Calculations on Zn8Te7S (P3m1) with DFT (r2SCAN) yield a crystallographic density Dx of 5.498 g cm⁻³, an average nearest-neighbour interatomic distance of 2.549 Å, an a of 8.503 Å, a lattice parameter c of 6.987 Å, a mean bond length at the S site for 4-fold coordination of 2.401 Å and a mean bond length at the Te site for 4-fold coordination of 2.642 Å.
With DFT (r2SCAN), we obtain for Li2AcBSeS3 (Cm) a crystallographic density Dx of 4.499 g cm⁻³, an average nearest-neighbour interatomic distance of 2.226 Å, an a of 7.590 Å, a lattice parameter b of 8.988 Å, a lattice parameter c of 5.931 Å and a β angle of the conventional unit cell of 128.9 °.